First-principles data

Within vdW-DF-C09, the (100) surface of CoPt4Cu5 (P-1) (8.5 Å film) is found to have a net moment of 0.27 μB/atom.
Within PBEsol, PrLiIn5 (P4/mmm) is found to have a net moment of 0.33 μB/atom.
the MnFe5Ni6(100) surface (C2/m) (6.1 Å slab) was studied in r2SCAN, where its net moment equals 1.91 μB/atom.
MnCr2TeO8 (Cmmm) was studied in HSE06 (remark: not the ground state), where its net moment equals 0.75 μB/atom.
The (100) surface of inverse trirutile Cr2WO6 (P42/mnm) (9.1 Å film) was studied in HSE06 (remark: not the ground state), where its net moment equals 0.67 μB/atom.
Within rev-vdW-DF2+U, the K3NiO2(100) surface (P4_2/mnm) (12.0 Å slab) is found to have a net moment of 0.17 μB/atom.
the Fe2PtPd(110) surface (P4/mmm) (9.5 Å slab) was studied in PBEsol, where its net moment equals 1.68 μB/atom.
A (001) film of Ru2Co3 (about 13 Å thick ({110} on the underlying cubic axes)) was studied in LDA, where its net moment equals 0.61 μB/atom.
Within PBEsol, the Sc5TiIn6(001) surface (Immm) (19.9 Å slab) is found to have a net moment of 0.21 μB/atom.
the NpNi2Ge2(100) surface (I4/mmm) (4.0 Å slab) was studied in rVV10 (remark: not the ground state), where its net moment equals 0.84 μB/atom.
The (110) surface of Co3Pt5 (P4/mmm) (5.7 Å film) was studied in BEEF-vdW, where its net moment equals 1.01 μB/atom.
Within PBEsol, ScMnCo2C (P4/mmm) is found to have a net moment of 0.39 μB/atom.